Calculated properties

## Cr₂GaNaO₄ (R3m)
r2SCAN+U results
mean atomic volume: 11.1 A^3/atom

## Ca2PdZrO6 (P21/m)
r2SCAN meta-GGA results
mean atomic volume: 11.7 A^3/atom

## La2TcO5 (P21/c)
HSE06 hybrid DFT results
E_f: -2.87 eV per atom

## GeHf₂O₆ (P2₁2₁2₁)
r2SCAN+U results
mean atomic volume: 10.9 A^3/atom

## NbCrSn4 (F222)
r2SCAN meta-GGA results
bulk modulus K: 78 GPa

## As₉Ge₂Sc₄ (P-3m1)
r2SCAN+rVV10 results
net spin moment: 0.00 μ_B/atom

## BaCrMoTe₄ (P1)
r2SCAN meta-GGA results
mean atomic volume: 31.7 A^3/atom

## sodium niobate (C2/c)
r2SCAN meta-GGA results
E_f: -2.64 eV per atom
lab value: NaNbO3 (Pbcm): formation enthalpy -1315.9 kJ/mol (298 K)

## Ag2MnCO2F6 (P-1), (1-11) surface
r2SCAN meta-GGA results
specific surface energy: 0.14 J/m^2

## Co₃PtRh₂ (P6₃22)
r2SCAN meta-GGA results
net spin moment: 1.32 μ_B/atom

## scandium aluminate perovskite, (001)-oriented surface
r2SCAN meta-GGA results
E_vac − E_VBM: 7.08 eV

## YRhSe3 (Pnma), no spin
r2SCAN+rVV10 results
E_f: -1.32 eV per atom

## Au₄Cu₂O₃ (Pm)
r2SCAN meta-GGA results
remark: the magnetic order is undecided
maximum on-site magnetic moment: 0.96 μ_B
magnetic polarization J: 0.19 T
modulus of the electron spin polarization P(E_F): 5 %

## Ba3HfSe5 (P-1)
r2SCAN meta-GGA results
net spin moment: 0.00 μ_B/atom

## Cl₇IS (P2₁/c)
rev-vdW-DF2 results
crystallographic density D_x: 2.72 g/cc

## titanium diselenide (R-3m), element: Mg
r2SCAN+rVV10 results
avg. E_bind per interstitial Mg atom: 1.23 eV
average Mg intercalation voltage: 0.62 V
volume expansion upon Mg insertion: 16.2 %
E_hull of the Mg-filled phase (that phase excluded from the hull): 118 meV per atom